Computed values

r2SCAN+rVV10 run on Sr2AlGeP [P21/m], Sb substituting for Ge, 1 in 8 finished: calculated widest gap near the Fermi level = 0.440 eV, calculated gap between filled and empty levels = 0.000 eV
PBEsol run on Nb2MnRu3 [P4/mmm] finished: density of states within about 0.4 eV of the Fermi level = 0.772 states/eV per atom, spin polarisation near the Fermi level = 12.41 %, largest spin moment on one atom = 3.516 μB
LDA run on CaRh₂B₂ [Fddd, orthorhombic], (010) facet, 6.9 Å thick (remark: doubtful: it includes the strain energy of another functional's geometry) finished: surface energy = 2.08 J/m²
PBEsol run on Fe₄Ni₅ [Immm, orthorhombic] (remark: without LO-TO splitting) finished: top optical phonon = 320 cm⁻¹
HSEsol run on Sc₄TiN₅ [I4/mmm, tetragonal], (110) facet, 8.8 Å thick finished: calculated band gap = 0.00 eV
r2SCAN run on MgPb₃S₄ [R-3m, rhombohedral], (11-20) facet, 4.0 Å thick finished: electron affinity = 2.60 eV
HISS run on Ba₃In₄Ge₂ [C2/m, monoclinic], (010) facet, 9.5 Å thick finished: density of states within about 0.2 eV of the Fermi level = 0.432 states/eV per atom
BEEF-vdW run on stannite-type Cu₂ZnGeTe₄, substitutional silicon impurity at the tellurium site, 1-in-16 replacement (remark: doubtful: it includes the strain energy of another functional's geometry) finished: substitution energy = 1.67 eV
r2SCAN run on Ca₂MgCu₄Si₃ [C222, orthorhombic], substitutional titanium impurity at the calcium site, 1-in-6 replacement finished: density of states within about 0.4 eV of the Fermi level = 0.417 states/eV per atom
r2SCAN run on Mg₆Si₃Ge [Amm2, orthorhombic] finished: density of states within about 0.4 eV of the Fermi level = 0.262 states/eV per atom, energy of mixing from Mg3Si2 and Mg3Ge2 in the P4/mbm structure = 1.673 meV/atom
r2SCAN+rVV10 run on Nb₃WMn₈ [P3m1, trigonal] finished: density of states within about 0.4 eV of the Fermi level = 1.341 states/eV per atom
PBEsol run on SnAsTe₃, substitutional phosphorus impurity at the arsenic site in a sheet, 1-in-7 replacement finished: density of states within about 0.4 eV of the Fermi level = 0.434 states/eV per atom
r2SCAN+D3(BJ) run on Pd₆SnBi₂ [Cm, monoclinic], substitutional arsenic impurity at the tin site, 1-in-4 replacement (remark: doubtful) finished: substitution energy = 1.18 eV
PBEsol run on YMnC₂ [P6₃/mmc, hexagonal], (11-20) facet, 8.4 Å thick (remark: doubtful) finished: mean distance to the nearest neighbour = 1.843 Å, distance between the film's outermost nuclei = 6.741 Å, shortest distance between two atoms = 1.390 Å
MACE-MPA-0 (machine-learned potential) run on Sr₂ZnGa₂ [C2/m, monoclinic] finished: lowest optical phonon at the zone centre (negative if imaginary) = 47.00 cm⁻¹
SevenNet-l3i5 (machine-learned potential) run on RhPt₂B [Pmmn, orthorhombic] finished: shear modulus (Hill average) = 40.49 GPa, Young's modulus (Hill average) = 113.7 GPa, Poisson's ratio (Hill average) = 0.404, longitudinal speed of sound in a polycrystal = 4.046 km/s, transverse speed of sound in a polycrystal = 1.624 km/s, elastic Debye temperature = 229.3 K